Calculated properties

With r²SCAN+rVV10, harmonic, we obtain for Ni7SbAs2 [P63cm] (element: Sb) a root-mean-square displacement of Sb along one axis at 298 K by r2SCAN with dispersion forces of 0.0927 Å.